Compound  Case  Method  Remark  Harm. freq. [cm^-1]
β-Si3N4(0001) with 6.0 NH2 and 6.0 NH per nm²  band of the scissor of NH2 bonded to Hf (mixed with the scissor of NH2 bonded to Si; one mode per cell) at the reacting site before the step N-Hf(NH2)(NMe2)2* + NH3 → N-Hf(NH2)2(NMe2)* + HNMe2 (earlier: Hf(NMe2)4 binds at N-H and loses NMe2 as HNMe2, then NH3 replaces the grafted group's NMe2 with NH2, releasing HNMe2), 1.5 nm² cell  DFT-PBEsol  such values missed their lab check in r2SCAN+rVV10  1479